Computed values

Q: What does HSE06 hybrid DFT give for La3BiTe2 (Immm)?
A: The calculated band gap is 0.00 eV.

Task: estimate the GW (G₀W₀@r²SCAN) result for TiAl$_4$O$_8$ (C2/m, #12).
Answer: calculated band gap 5.19 eV

Task: estimate the HSE06 hybrid DFT result for AuCd$_2$Na$_3$O$_6$ (C2/m, #12).
Answer: calculated band gap 2.93 eV

Q: What does HSE06 hybrid DFT give for TlRb$_5$F$_6$ (C2/m, #12)?
A: The calculated band gap is 6.14 eV.

Q: What does HSE06 hybrid DFT give for PuNp$_6$O$_{12}$ (R-3, #148)?
A: The calculated band gap is 0.80 eV.

Q: What does r2SCAN meta-GGA give for RbCo2Se3 (Cmcm)?
A: The calculated band gap is 0.00 eV.

Task: estimate the r2SCAN meta-GGA result for Mo$_6$HfErRb$_5$O$_{24}$ (R-3c, #167) (remark: 4f levels left out).
Answer: calculated band gap 4.27 eV

Task: estimate the r²SCAN+rVV10 result for CdH4 (P1).
Answer: calculated band gap 0.00 eV